Computed values

Sc3CuS3Te2 (P-62m) | DFT (PBE) | density: 3.054 g/cm³ | average nearest-neighbor distance: 2.423 Å | a: 9.106 Å | unit cell dimension c: 4.162 Å | avg. distance from Te to its 3 NNs: 2.852 Å
ScTaS6 (Pm) | rev-vdW-DF2 | calculated Eg: 0.0 eV
ordered Sn0.5Ge0.5 (P3m1), arsenic on the germanium site (site 2 of 3), 1 out of 12 | DFT (r2SCAN) | D(E) averaged from about 0.4 eV below to about 0.4 eV above EF: 0.172 states/eV per atom
hcp Ru (P63/mmc), (10-10) surface, 9.4 Å film | DFT (PBEsol) (remark: doubtful: it includes the strain energy of another functional's geometry) | surface formation energy: 3.6 J m⁻²
SnPtSSe3 (Pm), aluminum on the tin site, 12.5% Al doping | r²SCAN+D3(BJ) | a: 5.569 Å | unit cell dimension b: 3.734 Å | unit cell dimension c: 6.425 Å | mean distance between the dopant and its 6 nearest neighbours: 2.539 Å | relative change in volume per atom: -2.381 %
CsRb3 (Fm-3m), (110) surface, 8.0 Å film | PET-OMAD-S (machine-learned potential) | surface formation energy: 0.0 J m⁻²
hexagonal ZnS | PET-MAD-S 1.6 (machine-learned potential) | formation energy: -1.0 eV/atom [experiment: ZnS (zinc blende, F-43m): formation enthalpy -49.2 kcal/mol (298 K)]
LiPbOI (C2/m), neutral I vacancy, 24-atom cell, from the pure elements | optB88-vdW (remark: doubtful: it includes the strain energy of another functional's geometry) | formation energy: 3.5 eV